Calculated properties

Q: What does DFT (r2SCAN) give for a (001)-oriented surface of actinium nickel germanide (AcNiGe₂) (Cmcm) (no spin)?
A: The WF is 3.6 eV.

Task: estimate the r²SCAN+rVV10 result for trigonal dilithium hexafluorozirconate.
Answer: calculated band-gap energy 7.5 eV